First-principles data

compound  space group  case  theory  electronic density of states near the Fermi level (within about 0.2 eV) [states/eV per atom]  electron spin polarization in an energy window around E_F [%]  largest local magnetic moment (spin contribution) [μB]  energy difference ΔE with respect to the unstrained lattice [meV atom⁻¹]  mean in-plane stress (negative in compression) [GPa]
Li2VSe2  Fmm2  +2% biaxial strain in the (001) plane  GGA-PBEsol  0.536  92.64  2.414  3.166  1.323